Compound & Symmetry & Case & Functional & Remark & Result \\
\hline
Y2S3 & R-3 & on the lattice of Sc2S3 & r²SCAN & - & nearest-neighbor distance averaged over all atoms 2.564 Å; ⟨d⟩ from the Y site to its 6 NNs 2.627 Å \\
SrCa2LiN & P4/mmm & on the lattice of SrCa2AgN & r²SCAN & - & nearest-neighbor distance averaged over all atoms 2.666 Å; ⟨d⟩ from the Li site to its 12 NNs 3.531 Å \\
TaNiCo & P6$_{3}$/mmc & constrained to the TaIrCo lattice & GGA-PBEsol & - & nearest-neighbor distance averaged over all atoms 2.509 Å; ⟨d⟩ from the Ni site to its 14 NNs 2.757 Å \\
NbTa$_{3}$ & P4$_{2}$/mmc & constrained to the NbW$_{3}$ lattice & r²SCAN & - & nearest-neighbor distance averaged over all atoms 2.617 Å; average distance from the Ta site to its first coordination shell 2.929 Å \\
Ga$_{2}$S$_{2}$Se & Cc & - & HSE & doubtful: two programs disagree under PBEsol & nearest-neighbor distance averaged over all atoms 2.277 Å; shortest Ga–neighbor distance in the first coordination shell 2.208 Å \\
HfNb$_{2}$Au$_{9}$ & P$\bar{3}$m1 & - & r²SCAN & doubtful: two programs disagree under PBEsol & nearest-neighbor distance averaged over all atoms 2.924 Å; cell parameter along the c axis 7.173 Å \\
PdAuIn$_{2}$ & Fm$\bar{3}$m & constrained to the PdNiIn$_{2}$ lattice & r²SCAN & - & nearest-neighbor distance averaged over all atoms 2.775 Å; ⟨d⟩ from the Au site to its 8 NNs 2.775 Å \\
Rb2HgTe & Fm-3m & on the lattice of K2HgTe & HSE & - & nearest-neighbor distance averaged over all atoms 3.628 Å; ⟨d⟩ from the Rb site to its 8 NNs 3.628 Å \\
Ta$_{4}$GeSi$_{7}$ & Pmm2 & constrained to the W$_{4}$GeSi$_{7}$ lattice & r²SCAN & - & nearest-neighbor distance averaged over all atoms 2.595 Å; ⟨d⟩ from the Ta site to its 10 NNs 2.629 Å \\
MnAu5 & P-62m & +6.75% shear strain between [0001] and [1-100] & r²SCAN & - & nearest-neighbor distance averaged over all atoms 2.827 Å; shortest Mn–neighbor distance in the first coordination shell 2.808 Å; longest center-to-vertex distance in the Mn coordination polyhedron 3.002 Å \\
BaHOBr & P6$_{3}$mc & constrained to the SrHOBr lattice & HSE & - & nearest-neighbor distance averaged over all atoms 1.827 Å; ⟨d⟩ from the Ba site to its 3 NNs 2.545 Å \\
W$_{3}$CuAl$_{2}$ & P2/m & constrained to the Ti$_{3}$CuAl$_{2}$ lattice & r²SCAN & - & nearest-neighbor distance averaged over all atoms 2.690 Å; ⟨d⟩ from the W site to its 12 NNs 2.791 Å \\
Ga$_{2}$PSb & P3m1 & under uniaxial strain of +1% in the [1$\bar{1}$00] direction, other dimensions fixed & r²SCAN & - & nearest-neighbor distance averaged over all atoms 2.448 Å; shortest P–neighbor distance in the first coordination shell 2.373 Å; longest center-to-vertex distance in the P coordination polyhedron 2.482 Å \\
VS$_{2}$IBr & P$\bar{1}$ & constrained to the NbS$_{2}$IBr lattice & r²SCAN+D3(BJ) & - & nearest-neighbor distance averaged over all atoms 2.400 Å; ⟨d⟩ from the V site to its 9 NNs 2.618 Å \\
MgZn$_{2}$Sc$_{2}$O$_{6}$ & R3m & constrained to the MgZn$_{2}$In$_{2}$O$_{6}$ lattice & r²SCAN & - & nearest-neighbor distance averaged over all atoms 2.008 Å; average distance from the Sc site to its first coordination shell 2.128 Å \\
Hg$_{5}$ZnSe$_{2}$Te$_{4}$ & P3m1 & constrained to the Cd$_{5}$ZnSe$_{2}$Te$_{4}$ lattice & r²SCAN & - & nearest-neighbor distance averaged over all atoms 2.701 Å; ⟨d⟩ from the Hg site to its 4 NNs 2.763 Å \\
RuNiGaSi & Pmmm & constrained to the RuNiGaAl lattice & r²SCAN & - & nearest-neighbor distance averaged over all atoms 2.537 Å; ⟨d⟩ from the Si site to its 8 NNs 2.541 Å \\
Nb$_{3}$B$_{2}$ & P4/mbm & constrained to the V$_{3}$B$_{2}$ lattice & r²SCAN & - & nearest-neighbor distance averaged over all atoms 2.048 Å; average distance from the Nb site to its first coordination shell 2.381 Å \\
B$_{2}$NP & Pmn2$_{1}$ & +5.4% shear, axes [100] and [010] & GGA-PBEsol & - & nearest-neighbor distance averaged over all atoms 1.663 Å; shortest P–neighbor distance in the first coordination shell 1.851 Å; longest center-to-vertex distance in the P coordination polyhedron 1.962 Å \\
AuMnO2 & C2/m & on the lattice of AgMnO2 & r²SCAN & - & nearest-neighbor distance averaged over all atoms 1.971 Å; ⟨d⟩ from the Au site to its 2 NNs 2.078 Å \\
CsK$_{2}$Rb$_{2}$F$_{5}$ & C2/m & under uniaxial strain of -3% in the [001] direction, other dimensions fixed & r²SCAN & - & nearest-neighbor distance averaged over all atoms 2.694 Å; shortest K–neighbor distance in the first coordination shell 2.629 Å; longest center-to-vertex distance in the K coordination polyhedron 2.770 Å \\
NiGe$_{2}$ & Fm$\bar{3}$m & constrained to the NiSi$_{2}$ lattice & r²SCAN & - & nearest-neighbor distance averaged over all atoms 2.332 Å; ⟨d⟩ from the Ge site to its 4 NNs 2.332 Å \\
MgZn$_{3}$S$_{4}$ & C2/m & constrained to the MgCd$_{3}$S$_{4}$ lattice & HSE & - & nearest-neighbor distance averaged over all atoms 2.427 Å; ⟨d⟩ from the Zn site to its 6 NNs 2.718 Å \\
BeCdHgSe$_{3}$ & P3m1 & constrained to the BeCdHgS$_{3}$ lattice & GGA-PBEsol & - & nearest-neighbor distance averaged over all atoms 2.315 Å; average distance from the Se site to its first coordination shell 2.376 Å \\